Simulation summary

When an O vacancy with added F near the interface of SiO2 on the polar faces of 4H-SiC (in a-SiO₂ 0.9 Å from interface 1, the Si-face 4H-SiC(0001)/a-SiO₂ interface) is calculated with DFT-r2SCAN (remark: one site in one model; shallow levels aren't counted; the passivant doesn't stay bonded at the defect), the favored charge state with the Fermi energy at the 4H-SiC VBM is 1 e and the stable defect charge in the n-type limit (E_F = E_CBM) of 4H-SiC is -1 e.